We ran harmonic transition-state theory on r²SCAN+rVV10//rev-vdW-DF2 on decomposition of adsorbed SiH3SiH2 to adsorbed SiH3 and adsorbed SiH2 on the Mo(321) surface (remark: the same calculation in rev-vdW-DF2 missed its lab check on barriers; an adsorbate has partly split; the barrier may be far too high, as the path may not begin at the reactant's lowest pose) and found that its log10 k_fwd (s⁻¹) at 200 °C is 3.7, its log10 k_fwd (s⁻¹) at 300 °C is 5.3 and its log10 k_fwd (s⁻¹) at 400 °C is 6.4.
We ran HSE06 on O-site vacancy in amorphous quaternary In–Ga–Zn–O, In:Ga:Zn = 2:1:1 (mean over 6 sites with 3 In + 1 Zn around the O site) (remark: a learned potential made the glass; not checked against measurements) and found that its minimum single-hop barrier for vacancy migration, q = +2 is 0.58 eV.